Computed values

| Formula | Symmetry | System | Method | Remark | Lowest optical phonon at the zone centre (negative if imaginary) [cm⁻¹] |
|---|---|---|---|---|---|
| Cu3In | Pm-3m | lattice fixed to that of Ag3In | PBEsol | - | -46.67 |
| Ge3C5 | P-43m | - | GFN1-xTB (tight binding) | - | 197.9 |
| Ca2TiSnO6 | Pmm2 | - | MACE-MPA-0 (machine-learned potential) | - | 55.14 |
| Sr2CoTeO6 | I4/m | - | PET-OMat-S (machine-learned potential) | - | -43.89 |
| InGaAs2 | R-3m | lattice fixed to that of InGaTe2 | CHGNet 0.3.0 (machine-learned potential) | - | -74.55 |
| KTaO3 | Pm-3m | +1.6% biaxial strain in the (111) plane | PBEsol | doubtful | -49.25 |
| Sc2GaAlSe6 | R3 | - | MACE-MPA-0 (machine-learned potential) | - | 67.01 |
| NaCu2 | Fd-3m | - | optB88-vdW | - | 135.3 |
| Ta5C6 | P63/mcm | - | PET-OMAD-S (machine-learned potential) | - | 96.18 |
| Li6PtPb2 | P-62m | - | MACE-MPA-0 (machine-learned potential) | - | 13.67 |
| h-ScN | - | - | PBE | - | 226.4 |
| Ru2Co3Ag5 | P-6m2 | - | SevenNet-0 (machine-learned potential) | - | 17.71 |